Formula, Case, Theory, Remark, +2/+1 trap level above the Si0.75Ge0.25 valence band edge [eV]
an O vacancy with added 2 H near the interface of SiO2 on Si0.75Ge0.25(001) strained to Si, 0.3 Å into the Si0.75Ge0.25 from interface 1, HSE06, one site in one model; a metastable level; this method missed its lab check, 0.33